LDA+U predicts that CaPbHf2O6 (Pmm2) has a calculated band gap E_g of 3.25 eV. DFT-LDA predicts that a two-dimensional structure of TiMo2VTe8 (Pm) (1-layer-thick film) has a calculated band gap E_g of 0.00 eV. DFT (PBEsol) predicts that the (111) surface of antifluorite Mg2Sn (Fm-3m) (15.7 Å film) has a calculated band gap E_g of 0.17 eV. In experiments on bulk Mg2Sn (Fm-3m), the band gap is 0.36 eV (indirect). PBE0@PBE gives ordered MgSi0.25Ge0.75N2 (P1) a calculated band gap E_g of 5.41 eV. DFT (PBEsol) predicts that AuGa2 (Fm-3m) has a calculated band gap E_g of 0.00 eV. When it is measured, the band gap is 0 eV (CaF2 type, a metal, no gap). HSE06@PBE gives InAl2P3 (11-20) (P3m1) (film thickness 8.0 Å) a calculated band gap E_g of 2.14 eV. GW (G0W0@PBE) gives AlBN2 (P-4m2) a calculated band gap E_g of 4.52 eV. GLLB-SC predicts that GeSi7 (C2/m) has a calculated band gap E_g of 1.01 eV. HSE06 hybrid DFT predicts that a two-dimensional structure of MnZnCl4 has a calculated band gap E_g of 4.58 eV. HSE03 predicts that ordered TaSnS3Te0.5Se0.5 (P3m1) has a calculated band gap E_g of 0.00 eV. DFT (PBEsol) gives NiIrGe (0 0 1) (P4/nmm) (film thickness 12.2 Å) a calculated band gap E_g of 0.00 eV. DFT (PBE) predicts that Sr2ZrTiO6 (P4/mmm) has a calculated band gap E_g of 2.41 eV.